First-principles data

According to r2SCAN meta-GGA, B at the Rh/TiN coincidence phase boundary with (111) planes facing each other and N-terminated TiN (Γ = 1/1.00 atoms/nm², 16:13 interface supercell, twisted by 13.9°, TiN lattice strained -0.4% and -0.4%) (remark: not checked against measurements; an idealized interface, with no sites tried inside the TiN; the host has moments that may be an artifact) has an E_seg,FS (interstitial site in bulk Rh, solute on the TiN fracture surface, negative if favourable) of -1.59 eV.
At the r2SCAN meta-GGA level, N-doped Σ3 (112)[1-10] symmetric tilt grain boundary of fcc Rh (areal solute density 1/0.71 nm⁻²) (remark: not checked against measurements) shows an interstitial-solute surface segregation energy, bulk Rh reference, as-cleaved solute position (negative for favorable segregation) of -1.80 eV.
According to r2SCAN meta-GGA, O at the Rh/TaN coincidence phase boundary, (111) plane of Rh against the N-terminated (0001) plane of WC-type TaN (Γ = 1/1.00 atoms/nm², 16:13 interface supercell, twisted by 13.9°, TaN lattice strained 1.5% and 1.5%) (remark: not checked against measurements; an idealized interface, with no sites tried inside the TaN; the fracture surfaces are metastable; the host has moments that may be an artifact) has a free-surface segregation energy (interstitial, bulk Rh reference, solute on the Rh fracture face, negative = binding) of -3.24 eV.